When an O atom (bonded to 2 Ga and 1 Zn; 1.69 Å from the defect) at interstitial H (charge -1; as a hydroxyl; nearest metals Zn at 2.4 Å, Zn at 2.4 Å, Zn at 2.5 Å, In at 2.7 Å and Ga at 2.8 Å) in amorphous InGaZnO4 is calculated with r²SCAN (remark: such values missed their lab check; a learned potential made the glass; metals trap two of the electrons, and in HSE06 such forms are almost never as stable as charge +1; includes a lasting rearrangement of the glass; the sign means little, as η is near 1), the NQCC C_Q for ¹⁷O is -3.68 MHz and the quadrupolar asymmetry is 0.91.